First-principles data

1. Tc$_{2}$Si (space group Pnma, #62): DFT (r2SCAN) volume 13.5 Å³/atom
2. olivine-type CaMnSiO$_{4}$: r2SCAN+U largest atomic magnetic moment 4.26 μ_B, μ_0M_s 0.00 T, E(lowest non-FM order) − E(FM) -4 meV per magnetic atom
3. ScRhGe (space group P$\bar{6}$2m, #189): r2SCAN+rVV10 crystallographic density D$_{x}$ 7.51 g/cm³, energy above the convex hull of competing phases -64 meV/atom, E$_{coh}$ per atom 5.77 eV atom⁻¹, density of states at the Fermi energy 0.33 per eV per atom
4. Ti6GaSb (space group Pm-3): DFT (PBEsol) crystallographic density D$_{x}$ 6.05 g/cm³, energy above the convex hull of competing phases 17 meV/atom, density of states at the Fermi energy 1.49 per eV per atom
5. SrCa3Mg4Si8O24 (space group P2): DFT (r2SCAN) heat of formation -3.19 eV atom⁻¹
6. Cs2KSbF6 (space group Fm-3m): diffusion Monte Carlo on cohesion (with LDA's fixed nodes, against r2SCAN) ΔE$_{coh}$ (DMC − DFT) -0.01 eV atom⁻¹
7. BiInS$_{2}$ (space group P2$_{1}$/m, #11): hybrid DFT (HSE06) heat of formation -0.48 eV atom⁻¹
8. (SeOF$_{3}$)(AsF$_{6}$) (space group Pnma, #62): r2SCAN+rVV10 heat of formation -1.80 eV atom⁻¹
9. Cu$_{3}$In(10$\bar{1}$0) (space group P6$_{3}$/mmc, #194): DFT (r2SCAN) WF 4.34 eV
10. Sr2FeAl3O8 (space group P21): hybrid DFT (HSE06) calculated bandgap energy 4.81 eV
11. FeNiPt$_{2}$ (space group P4/mmm, #123): PBEsol+DMFT at 600 K with a fixed double counting, paramagnetic DMFT gap in the paramagnetic phase 0.0 eV, maximum root-mean-square z component of the instantaneous local moment in DMFT 2.99 μ_B, maximum persistent local moment μ$_{loc}$ (one Cartesian component, paramagnetic DMFT) 2.82 μ_B
12. Mg$_{2}$AsF (space group P2$_{1}$/m, #11): hybrid DFT (HSE06) Heyd–Scuseria–Ernzerhof (HSE06) bulk modulus B 44.4 GPa, G$_{HSE06}$ 34 GPa, elastic modulus E at the HSE06 level 81 GPa